According to HSE06, CLiO4V in P2_1/c has a calculated band gap of 2.70 eV. According to r2SCAN, La8PtZn2 in C2/m has a calculated band gap of 0.00 eV. According to HSE06, AsBr6KLi2 in R-3 has a calculated band gap of 3.98 eV. According to r2SCAN+rVV10, Na3AlSb2 in Ibam has a calculated band gap of 0.99 eV. According to HSE06, Na4P4SiSr2 in Cc has a calculated band gap of 1.64 eV. At the HSE06 level, PdSe2S2 in P-1 shows a calculated band gap of 0.00 eV. According to HSE06, N2NpU in R-3m has a calculated band gap of 0.00 eV. According to HSE06, KAlTe2 in C2/c has a calculated band gap of 2.84 eV.